Calculated properties

C₂₄H₁₆Cl₂CuN₂O₄ [P-1] by r2SCAN+rVV10 -> minimum H–C interatomic distance 1.08 Å, minimum C–O interatomic distance 1.24 Å, minimum N–C interatomic distance 1.34 Å, distance between nearest carbon atoms 1.38 Å, minimum C–Cl interatomic distance 1.74 Å, minimum Cu–O interatomic distance 1.93 Å
In₅AgHf₄ [P4/mmm] by DFT-r2SCAN -> minimum Ag–In interatomic distance 2.99 Å, minimum Hf–In interatomic distance 3.09 Å, distance between nearest indium atoms 3.12 Å
Rb4LiMn3F12 [Im-3m] by r2SCAN+U -> minimum Mn–F interatomic distance 2.00 Å, minimum Li–F interatomic distance 2.17 Å, minimum Rb–F interatomic distance 2.95 Å
AlCoY [Pnma] by DFT-r2SCAN -> minimum Co–Al interatomic distance 2.46 Å, minimum Y–Co interatomic distance 2.83 Å
U2Co21B6 [Fm-3m] by DFT-r2SCAN -> minimum Co–B interatomic distance 2.09 Å, distance between nearest cobalt atoms 2.40 Å, minimum U–Co interatomic distance 2.43 Å
Ga₃Pt [Cmcm] by DFT-r2SCAN -> distance between nearest gallium atoms 2.49 Å, minimum Pt–Ga interatomic distance 2.53 Å
Ni₅CuS₈ [F-43m] by DFT-r2SCAN -> minimum Ni–S interatomic distance 2.20 Å, minimum Cu–S interatomic distance 2.23 Å
Cm₃Os₂O₁₀ [P-1] by DFT-r2SCAN -> minimum Os–O interatomic distance 1.88 Å, shortest Cm–O bond length 2.33 Å